According to ωB97X-D3(BJ), the transition state of the gas-phase ligand exchange GeCl4 + Ga(CH3)3 → GeCl3CH3 + Ga(CH3)2Cl (singlet path) has a Ge-Cl distance (breaking bond) of 2.23 Å, a Ge-Cl Mayer bond order (breaking bond) of 0.78, a Ga-C distance (breaking bond) of 2.11 Å, a Ga-C Mayer bond order (breaking bond) of 0.60, a Ge-C distance (forming bond) of 2.41 Å and a Ge-C Mayer bond order (forming bond) of 0.51.

At the ωB97X-D3(BJ) level, the gas-phase ligand exchange GeCl4 + GeH4 → GeHCl3 + GeH3Cl shows a Ge-Cl distance (new bond in the second product) of 2.15 Å, a Ge-Cl Mayer bond order (new bond in the second product) of 1.01 and a Hirshfeld charge on the Ge in the second product of 0.33 e.